Crystal	Space group	Case	Functional	Remark	Result
orthorhombic Hf0.5Zr0.5O2 capacitor with W(001) electrodes	-	O atom (bonded to 2 W at 2.05 to 2.18 Å and 2 Hf at 2.14 to 2.21 Å; 3.9 Å from the defect's centre; 1.6 Å into the orthorhombic Hf0.5Zr0.5O2 from the electrode's outer plane that the polarization points towards) at F on O's site (2.1 Å into the orthorhombic Hf0.5Zr0.5O2 from the electrode's outer plane that the polarization points towards) in a stack	LAK ΔSCF on r2SCAN geometries	atoms' shifts narrowly missed their lab check; one small model of the interface; the shift's zero is unsure by a few tenths of an eV	O 1s core-level binding energy shift, referenced to the mean line 3 to 5.5 Å from the metal in orthorhombic Hf0.5Zr0.5O2 without the defect -0.03 eV
amorphous InGaO_x (In/Ga = 1/2)	-	O atom (neighbours Ga at 1.94 Å (which has 5 O), In at 2.20 Å (6 O), In at 2.22 Å (5 O), In at 2.46 Å (5 O); 1.55 Å from the defect) at an O vacancy (charge 0; the missing O was bonded to 2 In and 1 Ga; nearest metals Ga at 1.6 Å, In at 1.7 Å, In at 2.7 Å, In at 2.9 Å and Ga at 3.4 Å)	r2SCAN ΔSCF	not checked against measurements; a learned potential made the glass	O 1s BE shift vs. mean O BE of the defect-free film -0.47 eV
α-cristobalite SiO2(101) with 4.9 Q³ silanols/nm²	-	O atom (in C4H13N2O3Si; bonded to O and C) of the adsorbed product of the step O-SiH(NMe2)2* + O3 → O-SiH(NMe2)(NMeCH2-OOOH)* (earlier: SiH(NMe2)3 binds at O-H and loses NMe2 as HNMe2), coverage 0.61 per nm²	r2SCAN ΔSCF on r2SCAN+rVV10 geometries	not checked against measurements; the product may have lower forms; less sure, as electrons probably drifted into a level that the hole pulls down	O 1s binding energy shift relative to O bonded to O in gas-phase O3 -2.85 eV; final-state relaxation contribution to the O 1s chemical shift referenced to O bonded to O in the free O3 molecule -1.78 eV
rhombohedral lanthanum aluminium oxide	-	lanthanum-site strontium, charge -1, atom: O with 2 Al at 1.89 Å, 1 Sr at 2.58 Å and 3 La at 2.66 to 2.78 Å, 2.6 Å from the defect	r2SCAN ΔSCF	such values missed their lab check	O 1s binding energy shift with respect to the pristine bulk -0.22 eV; initial-state O 1s binding-energy shift with respect to the pristine crystal -0.30 eV; core-hole screening component of the oxygen 1s XPS chemical shift vs. the defect-free crystal 0.08 eV
clean Al(111) surface	-	O atom (bonded to H and C, and to Al of the surface) of intact adsorbed hexafluoroacetylacetone (enol), coverage 0.91 per nm²	PBEsol ΔSCF on r2SCAN+rVV10 geometries	not checked against measurements	core-level O 1s binding-energy shift (relative to O bonded to H and C in gaseous Hhfac, after adding the adsorbate-free surface's work function) -2.45 eV
amorphous In-Ga-Zn-O (In:Ga:Zn = 1:3:6)	-	hydroxyl's O at interstitial H (charge +1)	LAK ΔSCF on r2SCAN geometries	a learned potential made the glass; without the cell's charged background, about 0.2 eV higher per unit of positive charge; some sites aren't minima in HSE06; some sites include a lasting rearrangement of the glass	O 1s BE shift vs. the defect-free film's O mean (average of 31 sites) 1.57 eV; O 1s core-level binding energy shift relative to the O average in the defect-free film (minimum over 31 sites) 0.56 eV; highest of 31 site-resolved oxygen 1s binding-energy shifts, with the oxygen mean in the defect-free film taken as zero 2.71 eV; mean core-level binding-energy shift ΔE_B of O 1s (7 sites bonded to 1 Ga and 1 Zn, zero at the O average of the defect-free film) 1.65 eV; mean core-level binding-energy shift ΔE_B of O 1s (3 sites bonded to 1 Ga and 2 Zn, zero at the O average of the defect-free film) 1.86 eV; mean core-level binding-energy shift ΔE_B of O 1s (3 sites bonded to 1 In and 1 Zn, zero at the O average of the defect-free film) 1.13 eV
Al2O3-on-GaN heterostructure with (0001) substrate orientation	-	O atom (bonded to 3 Al at 1.75 to 1.92 Å; 2.6 Å from the defect's centre; 2.8 Å into the amorphous Al2O3 from the interface at the Ga face (0001) of GaN) at an O vacancy with added 2 F (charge 0; 0.7 Å into the amorphous Al2O3 from the interface at the Ga face (0001) of GaN) in a stack	HSE06 ΔSCF	atoms' shifts narrowly missed their lab check; one small model of the interface; the glass has partly ordered	O 1s BE shift (reference: mean peak position inside the amorphous Al2O3, defect absent) -0.02 eV
clean Ru(0001) surface	-	O atom (bonded to C and Si) of intact adsorbed Si(nPr)(OMe)3, coverage 0.63 per nm²	PBEsol ΔSCF on r2SCAN+rVV10 geometries	not checked against measurements	core-level O 1s binding-energy shift (relative to O bonded to C and Si in gaseous Si(nPr)(OMe)3, after adding the adsorbate-free surface's work function) 0.34 eV
amorphous InZnO_x (In/Zn = 1/1)	-	O atom (neighbours Zn at 1.85 Å (which has 3 O), Zn at 2.01 Å (4 O), Zn at 2.07 Å (4 O), In at 2.09 Å (5 O); 3.67 Å from the defect) at an O vacancy (charge +2; the missing O was bonded to 1 In and 2 Zn; nearest metals Zn at 2.0 Å, In at 2.1 Å, Zn at 2.4 Å, Zn at 3.4 Å and Zn at 3.4 Å)	HSE06 ΔSCF on r2SCAN geometries	not checked against measurements; a learned potential made the glass; includes a lasting rearrangement of the glass; without the cell's charged background, about 0.2 eV higher per unit of positive charge	O 1s BE shift vs. mean O BE of the defect-free film 0.66 eV
amorphous In-Ga-Zn oxide (In:Ga:Zn = 1:1:2)	-	O atom (neighbours Ga at 1.91 Å (which has 4 O), Zn at 1.94 Å (4 O), Zn at 1.99 Å (3 O), Zn at 2.13 Å (4 O); 2.28 Å from the defect) at an O vacancy (charge +2; the missing O was bonded to 1 Ga and 3 Zn; nearest metals Zn at 2.2 Å, Zn at 2.3 Å, Zn at 2.3 Å, Ga at 2.7 Å and Zn at 3.2 Å)	r2SCAN ΔSCF	not checked against measurements; a learned potential made the glass; without the cell's charged background, about 0.2 eV higher per unit of positive charge	O 1s BE shift vs. mean O BE of the defect-free film 0.72 eV
amorphous In-Ga-Zn-O (In:Ga:Zn = 5:1:3)	-	O atom (of a hydroxyl; neighbours Zn at 1.98 Å (which has 4 O), In at 2.23 Å (6 O); H at 0.980 Å; 0.98 Å from the defect) at interstitial H (charge -1; as a hydroxyl; nearest metals Zn at 2.4 Å, Zn at 2.5 Å, In at 2.7 Å, In at 3.0 Å and Zn at 3.1 Å)	LAK ΔSCF on r2SCAN geometries	a learned potential made the glass; it may ionize in a larger cell; metals trap two of the electrons, and in HSE06 such forms are almost never as stable as charge +1; without the cell's charged background, about 0.2 eV higher per unit of positive charge	O 1s BE shift vs. mean O BE of the defect-free film 0.64 eV
m-HfO2(010) with TiN(001) top and bottom electrodes	-	O atom (bonded to 1 Mg at 1.92 Å, 1 Hf at 1.95 Å and 1 Ti at 1.96 Å; bonded to the added Mg; 2.0 Å into the monoclinic HfO2(010) from the electrode's outer plane) at Mg on Hf's site (3.2 Å into the monoclinic HfO2(010) from the electrode's outer plane) in a stack	LAK ΔSCF on r2SCAN geometries	atoms' shifts narrowly missed their lab check; one small model of the interface; the stack has a lower, rebuilt form	E_B(O 1s, with defect) − E_B(O 1s, same atom without defect) -0.77 eV
amorphous In-Ga-Zn oxide (In:Ga:Zn = 3:1:1)	-	O atom (neighbours In at 2.11 Å (which has 5 O), In at 2.16 Å (5 O), In at 2.26 Å (5 O), In at 2.52 Å (6 O)), defect-free, quenched sample 8	r2SCAN ΔSCF	not checked against measurements; a learned potential made the glass	O 1s BE shift vs. mean O BE of the defect-free film -0.02 eV
hydroxylated β-Ga2O3(010) at a terminal OH coverage of 5.8 nm⁻² and a bridging OH coverage of 5.8 nm⁻²	-	O atom (in CHO2; bonded to C; accepting an H bond from O) of reacted HCOOH (split into CHO2 (on Ga) and H (on O)), coverage 0.73 per nm²	r2SCAN ΔSCF on r2SCAN+rVV10 geometries	not checked against measurements; other products may be lower	O 1s core-electron binding energy shift (ΔCEBE) relative to O bound to C in an isolated HCOOH molecule -1.73 eV; ΔBE_initial(O 1s) vs. O bonded to C in HCOOH(g) 0.07 eV; core-hole screening part of the O 1s CLS relative to O bonded to C in an isolated HCOOH molecule -1.80 eV
amorphous In-Ga-Zn-O (In:Ga:Zn = 1:4:1)	-	O atom (neighbours Ga at 1.83 Å (which has 4 O), Ga at 1.90 Å (4 O), Zn at 2.00 Å (4 O); 2.4 Å from the defect) at an O vacancy (charge +2; the missing O was bonded to 2 Ga and 1 Zn; nearest metals Ga at 2.3 Å, Zn at 2.4 Å, Ga at 2.6 Å, Ga at 3.5 Å and Ga at 3.6 Å)	LAK ΔSCF on r2SCAN geometries	not checked against measurements; a learned potential made the glass; without the cell's charged background, about 0.2 eV higher per unit of positive charge	O 1s BE shift vs. mean O BE of the defect-free film 0.66 eV
monoclinic HfO2(001) slab confined between the (001) faces of two Ti3AlC electrodes	-	O atom (bonded to 1 Si at 1.67 Å and 2 Hf at 2.13 to 2.24 Å; bonded to the added Si; 4.4 Å into the monoclinic HfO2(001) from the electrode's outer plane) at Si on Hf's site (2.9 Å into the monoclinic HfO2(001) from the electrode's outer plane) in a stack	PBEsol ΔSCF on r2SCAN geometries	atoms' shifts narrowly missed their lab check; one small model of the interface; the stack's own moments are left out	E_B(O 1s, with defect) − E_B(O 1s, same atom without defect) 1.08 eV; initial-state O 1s binding energy shift relative to the same atom in the defect-free structure 0.60 eV; final-state contribution to the O 1s core-level shift relative to the same atom without the defect 0.48 eV
amorphous In-Ga oxide (In:Ga = 1:5)	-	O atom (of a hydroxyl; neighbours Ga at 1.96 Å (which has 5 O), Ga at 2.20 Å (6 O), In at 2.34 Å (4 O); H at 0.970 Å; 0.97 Å from the defect) at interstitial H (charge -1; as a hydroxyl; nearest metals Ga at 2.3 Å, Ga at 2.7 Å, Ga at 2.7 Å, Ga at 2.7 Å and In at 2.8 Å)	HSE06 ΔSCF on r2SCAN geometries	a learned potential made the glass; metals trap two of the electrons, and in HSE06 such forms are almost never as stable as charge +1; includes a lasting rearrangement of the glass; without the cell's charged background, about 0.2 eV higher per unit of positive charge	O 1s BE shift vs. mean O BE of the defect-free film 1.00 eV
amorphous HfO2/monolayer WS2 stack	-	O atom (bonded to 2 Hf at 1.92 to 1.98 Å with an angle of 116°; 2.4 Å from the defect's centre; 1.2 Å into the amorphous HfO2 from the interface) at an O vacancy (charge +1; spin moment 1 μB; 3.2 Å into the amorphous HfO2 from the interface) in a stack	HSE06 ΔSCF on HSE06+D3(BJ) geometries	atoms' shifts narrowly missed their lab check; one small model of the interface; the mean of any spin-split line	O 1s BE shift (reference: mean peak position inside the amorphous HfO2, defect absent) -0.45 eV
amorphous GaZnO_x (Ga/Zn = 1/5)	-	O atom (neighbours Zn at 1.90 Å (which has 4 O), Zn at 1.94 Å (4 O), Zn at 1.95 Å (4 O), Zn at 1.99 Å (4 O)), defect-free, quenched sample 7	LAK ΔSCF on r2SCAN geometries	not checked against measurements; a learned potential made the glass	O 1s BE shift vs. mean O BE of the defect-free film -0.45 eV
monoclinic zirconium(IV) oxide	P21/c	oxygen-site fluorine next to zirconium-site scandium, charge 0, on the O site with 3 Zr at 2.05 to 2.16 Å, atom: O with 3 Zr at 2.13 to 2.25 Å and 1 Sc at 2.18 Å, 2.2 Å from the defect	r2SCAN ΔSCF	such values missed their lab check	O 1s binding energy shift with respect to the corresponding site in the pristine bulk -0.24 eV; O 1s XPS chemical shift vs. the mean of all oxygen sites in the defect-free crystal -0.02 eV; initial-state contribution to the O 1s core-level shift relative to the same site in the perfect crystal -0.24 eV; screening contribution to the O 1s binding-energy shift with respect to the corresponding site in the pristine crystal 0.00 eV
amorphous In-Ga-Zn-O (In:Ga:Zn = 3:2:1)	-	O atom (neighbours Zn at 1.86 Å (which has 4 O), In at 2.07 Å (5 O), In at 2.09 Å (5 O); 1.98 Å from the defect) at an O vacancy (charge +2; the missing O was bonded to 2 In, 1 Ga and 1 Zn; nearest metals In at 2.5 Å, Zn at 2.5 Å, In at 2.6 Å, Ga at 3.1 Å and Ga at 3.1 Å)	r2SCAN ΔSCF	not checked against measurements; a learned potential made the glass; without the cell's charged background, about 0.2 eV higher per unit of positive charge	O 1s BE shift vs. mean O BE of the defect-free film -0.27 eV
hydroxylated (0001) surface of α-Al2O3 with a bridging OH density of 15.3 nm⁻²	-	O atom (in a molecule with no bond to the surface; bonded to C; one of 6 alike) of intact adsorbed dicobalt hexacarbonyl tert-butylacetylene, coverage 0.73 per nm²	HSE06 ΔSCF on r2SCAN+rVV10 geometries	not checked against measurements; less sure, as electrons probably drifted into a level that the hole pulls down	core-level O 1s binding-energy shift (relative to O bonded to C in gaseous CCTBA) -0.91 eV
amorphous HfO2 on amorphous InGaZnO4	-	O atom (bonded to 1 H at 0.97 Å, 2 Zn at 1.96 to 2.05 Å and 1 Ga at 2.09 Å; bonded to the added H; 1.1 Å into the amorphous InGaZnO4 from the interface) at interstitial H (charge +1; 1.0 Å into the amorphous InGaZnO4 from the interface) in a stack	r2SCAN ΔSCF on HSE06 geometries	atoms' shifts narrowly missed their lab check; one small model of the interface	O 1s BE shift (reference: mean peak position inside the amorphous InGaZnO4, defect absent) 1.92 eV
amorphous InZnO_x (In/Zn = 2/1)	-	O atom (neighbours Zn at 2.02 Å (which has 4 O), In at 2.15 Å (6 O), Zn at 2.16 Å (4 O), In at 2.26 Å (6 O); 3.03 Å from the defect) at interstitial H (charge -1; as H on metal; nearest metals Zn at 1.6 Å, Zn at 2.2 Å, Zn at 2.7 Å, In at 2.8 Å and Zn at 3.0 Å)	LAK ΔSCF on r2SCAN geometries	not checked against measurements; a learned potential made the glass; usually not the lowest form at this charge; includes a lasting rearrangement of the glass; without the cell's charged background, about 0.2 eV higher per unit of positive charge	O 1s BE shift vs. mean O BE of the defect-free film -0.27 eV